{"compound": "the aqueous cleavage of the Sn-O bond of Sn(CH3)(OH)2-OSn(OH)2CH3 (a cluster model of a tin-oxo resist) by H2O2 (keeping its O-O bond)", "system": "3 further explicit waters, etchant at 1 mol/L, a path on which the metal first binds the new group", "method": "ωB97M-V/C-PCM//B3LYP-D4", "remark": "this method missed its lab check; includes the metal's uptake of water; the metal may hold too few waters; forms with a further bridge, which can be much lower, were left out", "Gibbs free energy change from the separated reactants to the product complex at 25 °C [kJ/mol]": -9.1}